Calculated properties

Ti2AlC [P63/mmc], MAX-phase structure, in shear on (0001) along [2-1-10], other stresses relaxed
functional: DFT (r2SCAN)
length of the most stretched Ti–Al bond at 14% shear strain: 3.223 Å
length of the most stretched Ti–Al bond at 15.8% shear strain: 3.280 Å
length of the most stretched Ti–Al bond at 17.5% shear strain: 3.341 Å